Simulation summary

r2SCAN+rVV10 run on trigonal Pb2TeO6 (space group P312, no. 149) finished: shear modulus of elasticity = 37 GPa, modulus of elasticity in tension = 98 GPa